Computed values

| Crystal | System | Functional | Remark | Quadrupole coupling C_Q of ¹⁷O [MHz] | Field-gradient asymmetry η |
|---|---|---|---|---|---|
| a-InGaZnO4 at a low density of 4.75 g/cm³ | O atom (bonded to 2 In and 1 Ga; 2.90 Å from the defect) at an O vacancy holding one H (charge -1; as H on metal; the missing O was bonded to 2 In and 1 Ga; nearest metals Ga at 1.8 Å, In at 2.2 Å, Zn at 2.7 Å, Ga at 3.0 Å and In at 3.2 Å) | r²SCAN | such values missed their lab check; a learned potential made the glass; it may ionize in a larger cell; metals trap two of the electrons, and in HSE06 such forms are almost never as stable as charge +1; the sign means little, as η is near 1 | 4.64 | 0.90 |